Relaxed structures from a DFT study of the reaction Si2H6* → SiH3SiH2* + H* on Si-terminated NbSi2(10-12) precovered with 7.8 CH3 per nm²

They can include metastable forms and reference structures, such as a clean host or a free molecule. Learned potentials proposed many of the starting structures, and made any amorphous part.

A slab (C12H36Nb27Si60), relaxed in rev-vdW-DF2 with the first 45 atoms held:
135
Lattice="14.3393 0 0 -4.658 10.7008 0 0 0 25" pbc="T T F"
Si 10.837 1.617 6
Si 6.56 2.243 6.037
Si -0.275 5.184 6
Si 9.787 5.81 6.037
Si 2.952 8.751 6
Si -1.325 9.377 6.037
Si 13.782 0.504 6.487
Si 2.67 4.071 6.487
Si 5.897 7.638 6.487
Nb 8.364 0.541 6.881
Si 4.105 1.081 6.863
Nb 11.592 4.108 6.881
Si 7.332 4.648 6.863
Nb 0.479 7.674 6.881
Si 10.559 8.215 6.863
Nb 0.284 2.986 7.313
Nb 3.511 6.553 7.313
Nb 6.738 10.12 7.313
Nb 1.702 0.082 7.744
Nb 4.929 3.648 7.744
Nb 8.156 7.215 7.744
Si 9.119 3.031 7.763
Si -1.993 6.598 7.763
Si 1.234 10.165 7.763
Si 12.238 1.901 8.138
Si 1.126 5.468 8.138
Si 4.353 9.035 8.138
Si 6.803 2.023 8.588
Si 2.526 2.649 8.626
Si 10.03 5.59 8.588
Si 5.753 6.216 8.626
Si -1.082 9.157 8.588
Si 8.981 9.783 8.626
Si 9.748 0.911 9.076
Si -1.364 4.478 9.076
Si 1.863 8.045 9.076
Nb 4.331 0.947 9.47
Si 0.071 1.487 9.451
Nb 7.558 4.514 9.47
Si 3.298 5.054 9.451
Nb 10.785 8.081 9.47
Si 6.525 8.621 9.451
Nb 10.589 3.393 9.901
Nb -0.523 6.96 9.901
Nb 2.704 10.526 9.901
Nb 12.012 0.482 10.337
Si 5.106 3.432 10.331
Nb 0.895 4.062 10.304
Si 8.32 6.992 10.309
Nb 4.108 7.627 10.339
Si -2.805 10.57 10.312
Si 8.217 2.285 10.693
Si 11.442 5.859 10.692
Si 0.284 9.423 10.682
Si 5.996 6.013 11.084
Si 12.835 3.088 11.15
Si 4.981 10.238 11.212
Si 2.737 2.461 11.252
Si 1.735 6.607 11.287
Si 9.164 9.569 11.312
Si 8.938 4.872 11.729
Si 5.704 1.354 11.803
Si -2.209 8.475 11.761
Nb 0.321 1.43 11.949
Nb 3.602 4.923 12.03
Nb 6.753 8.443 12.009
Si 10.385 1.86 12.147
Si -0.709 5.482 12.126
Si 2.391 9.058 12.051
Nb 3.348 0.205 12.361
Nb 9.797 7.304 12.378
Nb 6.548 3.832 12.468
Nb 7.955 0.835 12.795
Nb 11.216 4.367 12.806
Nb 0.025 8.008 12.83
Si 12.395 0.651 12.914
Si 0.965 3.91 12.95
Si 4.469 8.819 13.124
Si 4.195 2.694 13.201
Si 7.576 6.226 13.28
Si -3.656 9.929 13.281
Si -2.256 6.686 13.549
Si 8.862 3.133 13.592
Si 0.974 10.307 13.633
Si 5.18 6.238 13.686
Si -1.133 2.852 13.802
H 7.011 9.043 14.084
H 2.032 7.586 14.163
C 7.3 10.112 14.298
H 3.09 0.608 14.437
Si 2.472 5.129 14.364
H 0.541 6.523 14.388
C 3.33 1.707 14.604
H 9.559 7.381 14.562
C 1.567 6.766 14.743
H 2.352 2.162 14.806
C 8.632 6.779 14.81
C 4.175 9.515 14.898
H 6.456 10.534 14.858
H 3.94 10.615 14.927
H 10.845 4.36 14.952
H -0.762 8.332 14.984
H 8.159 10.024 14.973
C 9.966 3.643 15.082
C -1.521 7.507 15.121
C -3.815 9.96 15.217
H 3.314 9.003 15.341
H 8.022 7.478 15.4
C 5.786 0.003 15.523
H 0.332 0.187 15.505
H 3.932 1.689 15.52
H 10.396 2.727 15.513
H 8.996 5.977 15.46
C 5.211 6.481 15.609
H 5.037 9.383 15.564
H 6.111 1.036 15.725
C -0.905 2.621 15.703
H -2.338 7.995 15.666
H 9.996 9.111 15.674
H -2.807 10.006 15.655
H 9.35 4.136 15.846
H -1.063 6.747 15.769
H 1.495 7.077 15.797
H 6.01 7.175 15.908
H 0.099 2.249 15.958
H 4.263 6.873 16.006
H 1.845 10.027 16.001
H 0.153 10.536 16.007
H 12.693 1.919 16.118
C 2.751 4.395 16.108
H 5.411 5.508 16.083
H -1.049 3.594 16.201
H 3.673 3.807 16.197
H 1.906 3.762 16.418
H 2.813 5.231 16.82
